DFT results

Compound  Space group  Theory  Remark  Result
ZnMgSi2P4  I-4  DFT (r2SCAN)  signs depend on the cell's orientation  ionic Pockels coefficient r63 0.17 pm/V; ionic Pockels coefficient r41 0.21 pm/V; ionic Pockels coefficient r13 -0.04 pm/V; ionic Pockels coefficient r51 0.02 pm/V
LiInRh4O8  F-43m  DFT (r2SCAN)  signs depend on the cell's orientation  ionic Pockels coefficient r41 -0.18 pm/V
Al2YN3  Cmc2_1  DFT (r2SCAN)  signs depend on the cell's orientation  ionic Pockels coefficient r33 0.57 pm/V; ionic Pockels coefficient r13 -0.36 pm/V; ionic Pockels coefficient r23 -0.25 pm/V; ionic Pockels coefficient r51 -0.07 pm/V; ionic Pockels coefficient r42 0.24 pm/V
Ge3Si13  P1  DFT (r2SCAN)  signs depend on the cell's orientation  ionic Pockels coefficient r33 0.00 pm/V; ionic Pockels coefficient r22 0.00 pm/V; ionic Pockels coefficient r61 0.00 pm/V; ionic Pockels coefficient r12 0.00 pm/V; ionic Pockels coefficient r51 0.00 pm/V; ionic Pockels coefficient r43 0.00 pm/V